First-principles data

SnBi2Te4, sheet by LDA → E_vac − E_CBM 4.54 eV
Mo1 S3 Se1 W1, two-dimensional (2D) nanosheet by PBE (remark: doubtful) → E_vac − E_CBM 4.06 eV